- O$_{6}$ThV$_{2}$ (C2/m, no. 12): r2SCAN ρ 6.27 g/cm3, energy relative to the most stable decomposition products 48 meV atom⁻¹, E$_{coh}$ 6.70 eV/atom
- Ca4Bi2O (I4/mmm): HSE06 average volume per atom 26.6 Å3/atom
- KO$_{6}$Ti$_{2}$Y (Pmc2$_{1}$, no. 26): r2SCAN+U net magnetic moment μ 0.00 μB per atom
- AsCrO$_{5}$ (P4/n, no. 85): r2SCAN+U average volume per atom 12.2 Å3/atom
- NaO$_{3}$ (sodium ozonide) (Imm2, no. 44): HSE06 calculated bandgap 3.36 eV
- KFeF$_{4}$ (potassium tetrafluoroferrate(III)) (I4$_{1}$/a, no. 88): r2SCAN+U formation energy per atom -2.76 eV/atom
- AlAuU (Pnma, no. 62): r2SCAN average volume per atom 21.3 Å3/atom
- KCuMnSe2 (Cccm): r2SCAN+rVV10 formation energy per atom -0.93 eV/atom
- Cl$_{6}$MnRb$_{2}$ (Fm-3m, no. 225): r2SCAN+U maximum local magnetic moment 3.18 Bohr magnetons, magnetization 0.00 T, ferromagnetic stabilization energy relative to the lowest competing magnetic order -3 meV per magnetic atom
- Rb5TlO4 (P-1): r2SCAN formation energy per atom -1.19 eV/atom
- CsZn3ScTe5 (R3m): HSE06 calculated bandgap 1.64 eV
- Au$_{2}$Sn$_{2}$Sr (P4/nmm, no. 129): r2SCAN formation energy per atom -0.59 eV/atom